Computed values

PET-MAD-S 1.6 (machine-learned potential) run on Cs2CuI6Sc [Fm-3m, #225] finished: formation energy from the elements = -1.44 eV per atom
PBEsol run on Ca2HfO6Zr [I4/m, #87] finished: formation energy from the elements = -3.41 eV per atom
LDA run on MgSSe2Sn2 [P-3m1, #164] finished: formation energy from the elements = -0.71 eV per atom
PBE run on AlC2SnTi4 [P-6m2, #187] (remark: doubtful: it includes the strain energy of another functional's geometry) finished: formation energy from the elements = -0.74 eV per atom
PBEsol run on Eu3La3Ga2O10 [Fmm2] finished: formation energy from the elements = -2.74 eV per atom
SevenNet-0 (machine-learned potential) run on Ce2O3Y [P-3m1, #164] finished: formation energy from the elements = -2.90 eV per atom
PBE+D3(BJ) run on ordered AlP0.5Sb0.5 [P3m1, #156] finished: formation energy from the elements = -0.25 eV per atom
PBEsol run on wurtzite MgSe [P63mc] finished: formation energy from the elements = -1.22 eV per atom [measured: MgSe (phase not stated): formation enthalpy -272.9 kJ/mol]
PBE+D3 run on zinc-blende aluminum nitride finished: formation energy from the elements = -1.47 eV per atom [measured: AlN (P63mc): formation enthalpy -76.5 kcal/mol (298 K)]
r2SCAN run on Bi2GeS2Te2 [Cm, #8] finished: formation energy from the elements = -0.15 eV per atom
PBE run on ordered Hf0.5Ti0.5N [P-6m2, #187] (remark: doubtful: it includes the strain energy of another functional's geometry) finished: formation energy from the elements = -1.61 eV per atom
PBEsol run on C2SiTi [P3m1, #156], ordered P3m1 structure with 38% unlike-atom pairs finished: formation energy from the elements = -0.12 eV per atom
PBEsol run on CrMn2Se3 [C2/m] finished: formation energy from the elements = -0.33 eV per atom
LDA run on zinc germanium nitride [P-6m2, #187] finished: formation energy from the elements = 0.45 eV per atom
PBE+D3(BJ) run on INbP [P-6m2, #187] finished: formation energy from the elements = -0.29 eV per atom
MACE-MPA-0 (machine-learned potential) run on FePtNi6 [Fm-3m] finished: formation energy from the elements = -0.06 eV per atom
RPBE run on CoIrRuSi8Ti [Pmm2, #25] (remark: doubtful: it includes the strain energy of another functional's geometry) finished: formation energy from the elements = -0.34 eV per atom
PBEsol+D3(BJ) run on ordered GaTe0.25Se0.75 [P3m1, #156] (remark: doubtful: it includes the strain energy of another functional's geometry) finished: formation energy from the elements = -0.45 eV per atom
MACE-MPA-0 (machine-learned potential) run on CdIn2O6Sn [P-6m2, #187] finished: formation energy from the elements = -1.44 eV per atom
rSCAN run on AsAu3S3 [R3m, #160] (remark: doubtful: it includes the strain energy of another functional's geometry) finished: formation energy from the elements = 0.27 eV per atom
LDA run on zinc-blende GaAs [F-43m] finished: formation energy from the elements = -0.33 eV per atom [measured: formation enthalpy -71 kJ/mol, or -0.368 eV/atom (298 K)]
r2SCAN run on MoSnTe4 [P2/m, #10] finished: formation energy from the elements = -0.10 eV per atom
vdW-DF-cx run on Ag9AuBiIn [Pm, #6] finished: formation energy from the elements = 0.01 eV per atom
WC run on MgMn2Se4 [Fd-3m, #227], ferromagnetic (remark: doubtful: it includes the strain energy of another functional's geometry) finished: formation energy from the elements = -0.52 eV per atom
optB88-vdW run on C6Si5Ti [P3m1, #156] (remark: doubtful: it includes the strain energy of another functional's geometry) finished: formation energy from the elements = -0.29 eV per atom
PBEsol run on Co9HfTaTi [P4mm, #99] finished: formation energy from the elements = -0.27 eV per atom
LAK run on tetragonal tungsten trioxide [P4/nmm, #129] (remark: doubtful: it includes the strain energy of another functional's geometry) finished: formation energy from the elements = -2.40 eV per atom [measured: WO3 (P21/c): formation enthalpy -200 kcal/mol]
SCAN run on Pt3CoGe2Si2 [Pm] (remark: doubtful: it includes the strain energy of another functional's geometry) finished: formation energy from the elements = -0.64 eV per atom
PW91 run on MgAl2O4 spinel [Fd-3m] finished: formation energy from the elements = -3.10 eV per atom [measured: formation enthalpy -2299.9 kJ/mol (spinel)]
PBEsol run on manganese chromite [F-43m, #216] finished: formation energy from the elements = -1.86 eV per atom
PBE run on Bi2K3PS6 [P-3m1, #164] finished: formation energy from the elements = -0.63 eV per atom
PBEsol run on Mn3Pt [P-4m2, #115] finished: formation energy from the elements = -0.15 eV per atom